initially bare GaN(10-10), after replacing 3.0 N per nm² by 3 Br each, removal of one surface atom as GaBr3(g), 0.99 nm² cell; rev-vdW-DF2//r2SCAN+rVV10 (remark: not checked against measurements; a rebuilt layer, which a real surface needn't reach; an upper bound); removal energy at the easiest site found, with any ligands taken from the surface: 2.45 eV
H-terminated Ge(110) (one H per top Ge atom) with 0.7 HCl per nm² adsorbed, removal of one surface atom as GeCl(g), 1.36 nm² cell; HSE06//r2SCAN+rVV10 (remark: not checked against measurements; a rebuilt layer, which a real surface needn't reach; an upper bound); removal energy at the easiest site found, with any ligands taken from the surface: 4.34 eV
(100) surface of Si0.5Ge0.5, reconstructed p(2×2) with buckled dimers and initially bare, after adsorbing 1.6 H per square nanometre, removal of one surface atom as GeH(g), 1.23 nm² cell; RPBE//r2SCAN+rVV10 (remark: not checked against measurements; an upper bound; one random arrangement of the alloy); removal energy at the easiest site found, with any ligands taken from the surface: 4.74 eV